- a-InGaZnO$_4$, O atom (bonded to 1 Ga and 2 Zn; 3.61 Å from the defect) at an O vacancy (charge +2; the missing O was bonded to 1 In, 1 Ga and 1 Zn; nearest metals Zn at 2.3 Å, In at 2.6 Å, Ga at 2.7 Å, Zn at 3.2 Å and In at 3.4 Å): HSE06 on r2SCAN geometries (remark: such values missed their lab check; a learned potential made the glass) quadrupole coupling C_Q of ¹⁷O 5.57 MHz